Calculated properties

At the LDA level, the cadmium tin oxide CdSnO2 (Cmc2_1, #36) (remark: doubtful: it includes the strain energy of another functional's geometry) shows an E_f of -1.36 eV/atom.

According to HSE06@PBE, the magnesium cadmium tin phosphide MgCdSn2P4 (I-4, #82) has a computed electronic band gap of 1.63 eV.